Simulation summary

Y2Fe2CSn2 (#12) / r2SCAN / formation energy per atom: -0.33 eV atom⁻¹